Computed values

DFT-r2SCAN run on Ta3Lu electrode on amorphous ZrO2 (remark: a learned potential made the glass; this method failed a lab check: effective work function on HfO₂) finished: effective work function = 3.682 eV
DFT-r2SCAN run on Cr3Ta on amorphous HfO2 (remark: a learned potential made the glass; this method failed a lab check: effective work function on HfO₂) finished: effective work function = 3.867 eV